| formula | symmetry | system | theory | remark | result |
|---|---|---|---|---|---|
| Ge3Mn2PtSc3 | #38 | (010)-layered antiferromagnetic order | PBEsol | - | N(E) within ~0.2 eV of EF 0.951 states/eV per atom; maximum spin magnetic moment on a single atom 2.392 μ_B; total energy relative to the ferromagnetically initialized calculation 33.81 meV per Mn atom |
| C2SiSnTi4 | #187 | - | HSE06 | - | N(E) within ~0.2 eV of EF 0.312 states/eV per atom |
| 1T-ZrTe2 | P-3m1 | +1.2% shear strain between [11-20] and [1-100] | rev-vdW-DF2 | - | N(E) within ~0.2 eV of EF 0.338 states/eV per atom; mean Fermi velocity ⟨vF⟩ 4.798 10⁵ m/s; strain energy Es 0.360 meV/atom; shear stress σs 0.340 GPa |
| AlAsPTl | #109 | - | MS-PBEl | - | N(E) within ~0.2 eV of EF 0.337 states/eV per atom |
| Cu7Sn3 | #12 | uniaxial [001] strain of +3% | LDA | - | N(E) within ~0.2 eV of EF 0.308 states/eV per atom |
| Mg7Sn | #225 | (001) biaxial strain, ε = +1% | SOGGA11 | - | N(E) within ~0.2 eV of EF 0.418 states/eV per atom; strain energy Es 0.866 meV/atom; direction-averaged in-plane stress σip (positive for tension) 0.544 GPa |
| Al5Co | #164 | - | MS-PBEl | - | N(E) within ~0.2 eV of EF 0.426 states/eV per atom; degree of spin polarisation around EF -23.11 %; maximum spin magnetic moment on a single atom 0.863 μ_B |
| LaIrAs | I41md | - | r2SCAN | doubtful: the average over energy may be far from the value at the Fermi level itself, and can even change the other way | N(E) within ~0.2 eV of EF 0.537 states/eV per atom |
| Pt2TaTi | #123 | - | r2SCAN | - | N(E) within ~0.2 eV of EF 1.043 states/eV per atom; mean Fermi velocity ⟨vF⟩ 4.391 10⁵ m/s |
| Mo4TaW5 | #123 | ε_biax = +3% in the (001) plane, all other strains zero | LDA | doubtful | N(E) within ~0.2 eV of EF 0.581 states/eV per atom |
| Co6PdPt | #123 | [110] axis strained by +3.6%, remaining dimensions unchanged | r²SCAN-L | - | N(E) within ~0.2 eV of EF 1.007 states/eV per atom; degree of spin polarisation around EF -72.36 %; maximum spin magnetic moment on a single atom 1.885 μ_B |
| PtSbU | #194 | - | PBEsol | doubtful: this method may have relaxed the cell to another structure than the given one | N(E) within ~0.2 eV of EF 1.288 states/eV per atom |
| Au2Nb2S5Se | #8 | - | LAK | - | N(E) within ~0.2 eV of EF 0.027 states/eV per atom |
| Ge2MnTe4 | R-3m | +0.5% biaxial strain in the (0001) plane | rev-vdW-DF2 | - | N(E) within ~0.2 eV of EF 0.540 states/eV per atom; degree of spin polarisation around EF 15.13 %; maximum spin magnetic moment on a single atom 3.232 μ_B; direction-averaged in-plane stress σip (positive for tension) 0.374 GPa |
| Au7Mn2 | #162 | - | TM | not the ground state | N(E) within ~0.2 eV of EF 0.416 states/eV per atom; degree of spin polarisation around EF -32.75 %; maximum spin magnetic moment on a single atom 4.004 μ_B |
| CaFe5 | #191 | - | PBEsol | - | N(E) within ~0.2 eV of EF 0.977 states/eV per atom; degree of spin polarisation around EF 3.22 %; maximum spin magnetic moment on a single atom 1.993 μ_B |